Ag₅SnP₂Se₈ (space group P1), widely separated impurity pair; DFT-r2SCAN (remark: doubtful: the reference from which the result counts may be unsound); defect pairing energy (negative when pairing is favourable) -0.572 eV
Ti₄Fe₃Pd (space group P4/mmm), neutral Pd vacancy defect, 32-atom host supercell; DFT-r2SCAN (remark: doubtful); electronic density of states near the Fermi level (within about 0.4 eV) 0.731 states/eV per atom; spin polarization near the Fermi level -11.96 %; net spin magnetic moment per cell 4.29 μ_B; highest spin moment of any atom 1.889 μ_B
TiAs (001) surface (space group P2₁3), 5.0 Å thick film; DFT-r2SCAN; electronic density of states near the Fermi level (within about 0.4 eV) 0.613 states/eV per atom
Sc₂Ge₂Se₅ (space group Cm); GW (G0W0 from r2SCAN); calculated largest Eg near the Fermi energy 1.501 eV; calculated highest occupied to lowest unoccupied eigenvalue gap 1.501 eV
ordered Sn₀.₇₅Ge₀.₂₅Se (space group P2/c); DFT-PBEsol; lowest zone-centre optic mode frequency (negative when imaginary) -59.23 cm-1
Ca₃S₅O (space group Imm2); HISS (remark: doubtful: the cell and its end members may not have kept one structure); energy relative to the composition-weighted average of CaO₂ and CaS₂ in their Immm forms -8.601 meV/atom
Ba₃Mg₄Zn₄ (space group I-42m), neutral Zn vacancy defect, supercell size: 33 atoms, reference: pure elements; DFT-PBEsol; E_form 0.38 eV
TiCrAs (10-10) surface (space group P-62m), 11.4 Å thick film; PBEsol+DMFT; calculated band gap 0.00 eV
Mg3GaAlN4 (space group Cc), neutral Al-on-Mg antisite (site 3 of 3), 36-atom cell; DFT-PBEsol; calculated largest Eg near the Fermi energy 1.927 eV; calculated highest occupied to lowest unoccupied eigenvalue gap 0.000 eV
CeNbO4 (space group I41/a), (001) surface, 11.2 Å film; TASK; CBM depth below vacuum 2.72 eV
V₅GaAl₂ (100) surface (space group I4/mmm), 7.3 Å thick film; HISS; work function 4.49 eV
Ca₂PdO₄ (space group Fd-3m); DFT-PBEsol (remark: doubtful: the cell is unstable against strain in DFT); c11 -264.4 GPa; c12 304.8 GPa; c44 25.49 GPa
Ta₇Mo (space group C2/m), Hf incorporated on the Ta sublattice (next to 8 Ta), sublattice concentration 1/28; DFT-PBEsol; a 6.556 Å; unit-cell parameter b 13.11 Å; unit-cell edge length c 3.247 Å; average of the 8 shortest interatomic distances from the doping site 2.877 Å; ΔV_atom/V_atom 0.537 %
Ca6SeTe2S3 (space group C2); DFT-r2SCAN; average distance between Te and its 6 nearest neighbours 3.090 Å; average distance between S and its 6 nearest neighbours 2.935 Å
2H-NbTe₂, sheet, 3L; BEEF-vdW; electronic density of states near the Fermi level (within about 0.2 eV) 1.024 states/eV per atom
BaSr₄Ca₈ (110) surface (space group C2/m), 10.3 Å thick film; optB88-vdW (remark: doubtful: it includes the strain energy of another functional's geometry); surface energy σ 0.52 J m-2
GaAlS3 (space group Pnma), neutral Li interstitial, 40-atom cell; DFT-HSE06; calculated largest Eg near the Fermi energy 3.795 eV; calculated highest occupied to lowest unoccupied eigenvalue gap 0.000 eV
ScPt₃Al₂ (space group P6₃/mmc), neutral Pt-on-Sc antisite defect, 48-atom host supercell; DFT-HSE06; electronic density of states near the Fermi level (within about 0.4 eV) 0.228 states/eV per atom
InGa₂Al₃Sb₂P₄ (space group P1); PET-OMAD-S+D3(BJ) (machine-learned potential); bulk modulus 70 GPa
MgTiCu4 (space group F-43m), neutral Cu vacancy, 24-atom cell; DFT-HSE06; electronic density of states near the Fermi level (within about 0.4 eV) 0.473 states/eV per atom
MnBi₂S₄ (space group P-1), Fe incorporated on the Mn sublattice (site 2 of 2), sublattice concentration 1/4; Hartree-Fock (remark: not the ground state); net spin magnetic moment per cell 19 μ_B; highest spin moment of any atom 4.719 μ_B
BaCa₃Zn₂N₂Sb₂ (space group Pm); DFT-PBEsol; formation enthalpy -0.80 eV per atom
Cu₂Ga₆AsP₃Te₄ (space group Fmm2); DFT (LDA) (remark: doubtful: it includes the strain energy of another functional's geometry); energy relative to the composition-weighted average of CuGa₃As₂Te₂ and CuGa₃P₂Te₂ in their P-4m2 forms 0.787 meV/atom
WCuAl (0001) surface (space group P3₁12), 8.5 Å thick film; DFT-r2SCAN; surface energy σ 1.78 J m-2
In₂Ga₂S₅Se (100) surface (space group C2), 9.3 Å thick film; DFT-PBEsol (remark: doubtful: the cells may differ in a second way, such as a distortion that only some of them made, so their differences needn't come from the stated change); surface energy σ 0.13 J m-2
Pb₃S₂Se (100) surface (space group Immm), 8.4 Å thick film; DFT-HSE06; VBM depth below vacuum 4.99 eV
Ca2PbBr6 (space group P-31m); PBEsol+D3 (remark: doubtful: it includes the strain energy of another functional's geometry); formation enthalpy -1.88 eV per atom
LiAgCu₁₆ (space group C2/m); PET-MAD-S 1.6 (machine-learned potential); shear sound speed (polycrystalline) 2.259 km s⁻¹; Debye temperature from elastic constants 330.9 K
IrNiSi (space group F-43m); PET-OMat-S (machine-learned potential); average volume per atom 13.8 A^3/atom
alpha-MgAgSb; DFT-HSE06; electronic density of states near the Fermi level (within about 0.4 eV) 0.052 states/eV per atom
Pd₂AuBi₄ (10-11) surface (space group R-3m), 7.8 Å thick film; DFT (LDA); calculated band gap 0.00 eV
La₂YLuO₆ (space group P2₁/c), neutral La-on-Y antisite defect, supercell size: 40 atoms, reference: pure elements; DFT-r2SCAN; E_form 1.30 eV